Computed values

Task: estimate the ωB97M-V//ωB97X-D3(BJ) result for the gas-phase dissociation SiMe(OEt)2⁻ → SiMe(OEt) + OEt⁻ (remark: not checked against measurements).
Answer: energy of dissociation at 0 K 2.85 eV

Task: estimate the ωB97M-V//ωB97X-D3(BJ) result for the gas-phase dissociation ReOF2⁻ → ReF2 + O⁻ (remark: not checked against measurements; a ground state's spin is unsure).
Answer: energy of dissociation at 0 K 6.97 eV

Q: What does ωB97M-V//ωB97X-D3(BJ) give for the gas-phase dissociation Rh(acac)(cod)⁺ → Rh(acac)⁺ + cod (acac: acetylacetonato, cod: 1,5-cyclooctadiene) (remark: not checked against measurements)?
A: The energy of dissociation at 0 K is 3.73 eV.

Task: estimate the ωB97M-V//ωB97X-D3(BJ) result for the gas-phase dissociation SnCpCl3⁺ → SnCpCl2⁺ + Cl (remark: not checked against measurements).
Answer: energy of dissociation at 0 K 2.52 eV

Q: What does ωB97M-V//ωB97X-D3(BJ) give for the gas-phase dissociation SbEt⁻ → Sb⁻ + C2H5 (remark: not checked against measurements)?
A: The energy of dissociation at 0 K is 1.93 eV.

Task: estimate the ωB97M-V//ωB97X-D3(BJ) result for the gas-phase dissociation PPhCl2⁺ → PCl2⁺ + Ph (remark: not checked against measurements).
Answer: energy of dissociation at 0 K 3.29 eV

Task: estimate the ωB97M-V//ωB97X-D3(BJ) result for the dissociation of gas-phase SiCl2(NH2)2⁺ into SiCl(NH2)2⁺ and Cl (remark: not checked against measurements).
Answer: energy of dissociation at 0 K 1.63 eV

Q: What does ωB97M-V//ωB97X-D3(BJ) give for the gas-phase dissociation Hf(NMe2)2(OiPr)⁺ → Hf(NMe2)(OiPr) + NMe2⁺ (remark: not checked against measurements; a ground state's spin is unsure; the ion is taken intact, though it has a lower isomer)?
A: The energy of dissociation at 0 K is 7.08 eV.

Q: What does ωB97M-V//ωB97X-D3(BJ) give for the dissociation of gas-phase SiHClBrI⁺ into SiHClBr⁺ and I (remark: not checked against measurements)?
A: The energy of dissociation at 0 K is 0.98 eV.

Task: estimate the ωB97M-V//ωB97X-D3(BJ) result for the gas-phase dissociation SiPhCl2⁺ → SiCl2 + Ph⁺ (remark: not checked against measurements).
Answer: energy of dissociation at 0 K 3.72 eV

Task: estimate the ωB97M-V//ωB97X-D3(BJ) result for HfO(OH)2⁺ → OH⁺ + HfO(OH) (gas phase) (remark: not checked against measurements).
Answer: energy of dissociation at 0 K 9.11 eV

Q: What does ωB97M-V//ωB97X-D3(BJ) give for the gas-phase dissociation SnCl4(py)⁺ (in loosely held pieces) → SnCl3(py)⁺ + Cl (py: pyridine) (remark: not checked against measurements; DFT may falsely share the charge between the ion's pieces)?
A: The energy of dissociation at 0 K is 0.38 eV.

Task: estimate the ωB97M-V//ωB97X-D3(BJ) result for the gas-phase dissociation SiMe2(NC4H8)⁻ → SiMe(NC4H8)⁻ + CH3 (ligand: pyrrolidino) (remark: not checked against measurements).
Answer: energy of dissociation at 0 K 3.09 eV

Task: estimate the ωB97M-V//ωB97X-D3(BJ) result for the gas-phase dissociation Co(CO)2(NO)(CNMe)⁻ → Co(CO)2(NO) + CNMe⁻ (as loosely held pieces) (CNMe: methyl isocyanide) (remark: not checked against measurements; spin-contaminated).
Answer: energy of dissociation at 0 K 2.07 eV

Q: What does ωB97M-V//ωB97X-D3(BJ) give for the gas-phase dissociation Sn(nBu)Cl2⁻ → SnCl2⁻ + nBu (remark: not checked against measurements)?
A: The energy of dissociation at 0 K is 2.41 eV.

Q: What does ωB97M-V//ωB97X-D3(BJ) give for the gas-phase dissociation TaCl3(OiPr)⁻ → TaCl2(OiPr) + Cl⁻ (remark: not checked against measurements; spin-contaminated)?
A: The energy of dissociation at 0 K is 2.23 eV.

Task: estimate the ωB97M-V//ωB97X-D3(BJ) result for the gas-phase dissociation In(CH2Ph)Cl2⁻ → In(CH2Ph)Cl + Cl⁻ (remark: not checked against measurements).
Answer: energy of dissociation at 0 K 2.10 eV

Task: estimate the ωB97M-V//ωB97X-D3(BJ) result for the gas-phase dissociation GaMe(vinyl)⁺ → Ga(vinyl) + CH3⁺ (remark: not checked against measurements).
Answer: energy of dissociation at 0 K 5.14 eV

Task: estimate the ωB97M-V//ωB97X-D3(BJ) result for the gas-phase dissociation GaCpMe⁻ (rearranged) → GaMe + Cp⁻ (remark: not checked against measurements).
Answer: energy of dissociation at 0 K 1.06 eV

Task: estimate the ωB97M-V//ωB97X-D3(BJ) result for SiCl3(NH3)⁺ → NH3⁺ + SiCl3 (gas phase) (remark: not checked against measurements).
Answer: energy of dissociation at 0 K 5.22 eV

Task: estimate the ωB97M-V//ωB97X-D3(BJ) result for the gas-phase dissociation SiCpH2⁺ → SiCpH⁺ + H (remark: not checked against measurements).
Answer: energy of dissociation at 0 K 3.47 eV

Q: What does ωB97M-V//ωB97X-D3(BJ) give for the gas-phase dissociation SiMe2(SiH3)⁺ → SiMe2⁺ + SiH3 (remark: not checked against measurements)?
A: The energy of dissociation at 0 K is 3.52 eV.

Q: What does ωB97M-V//ωB97X-D3(BJ) give for the gas-phase dissociation AlHEt⁺ → AlEt + H⁺ (remark: not checked against measurements)?
A: The energy of dissociation at 0 K is 8.96 eV.

Task: estimate the ωB97M-V//ωB97X-D3(BJ) result for the gas-phase dissociation TaCl5(NHMe2)⁻ → TaCl4(NHMe2)⁻ + Cl (remark: not checked against measurements).
Answer: energy of dissociation at 0 K 4.42 eV

Task: estimate the ωB97M-V//ωB97X-D3(BJ) result for Cl⁻ formation from gas-phase SnCl3⁻ by neutral loss of SnCl2 (remark: not checked against measurements).
Answer: energy of dissociation at 0 K 2.35 eV

Q: What does ωB97M-V//ωB97X-D3(BJ) give for the gas-phase dissociation Nb(OEt)2⁺ → Nb(OEt)⁺ + OEt (remark: not checked against measurements; a structure keeps a stray imaginary mode)?
A: The energy of dissociation at 0 K is 4.60 eV.

Task: estimate the ωB97M-V//ωB97X-D3(BJ) result for the gas-phase dissociation HfCp2Cl2⁺ → HfCpCl2 + Cp⁺ (remark: not checked against measurements).
Answer: energy of dissociation at 0 K 3.90 eV

Task: estimate the ωB97M-V//ωB97X-D3(BJ) result for the reaction CFBrI⁺(g) → CFI(g) + Br⁺(g) (remark: not checked against measurements).
Answer: energy of dissociation at 0 K 5.90 eV

Task: estimate the ωB97M-V//ωB97X-D3(BJ) result for the dissociation of gas-phase SnH2Cl2⁺ into SnHCl2⁺ and H (remark: not checked against measurements).
Answer: energy of dissociation at 0 K 0.58 eV

Task: estimate the ωB97M-V//ωB97X-D3(BJ) result for the gas-phase dissociation NbO(NH2)⁺ → Nb(NH2) + O⁺ (remark: not checked against measurements).
Answer: energy of dissociation at 0 K 14.16 eV

Q: What does ωB97M-V//ωB97X-D3(BJ) give for elimination of a neutral H atom from gaseous CF3CH2OCF2CHF2⁻ (a loosely bound anionic complex) to form CHF2CF2OCHCF3⁻ (parent molecule: 1,1,2,2-tetrafluoroethyl 2,2,2-trifluoroethyl ether) (remark: not checked against measurements)?
A: The energy of dissociation at 0 K is 2.84 eV.

Task: estimate the ωB97M-V//ωB97X-D3(BJ) result for the gas-phase dissociation NHBr2⁻ (in loosely held pieces) → NHBr⁻ (as loosely held pieces) + Br (remark: not checked against measurements).
Answer: energy of dissociation at 0 K 2.23 eV